Sr4S3O (C2/m) was studied in r²SCAN, where its volume equals 24.8 Å³ per atom.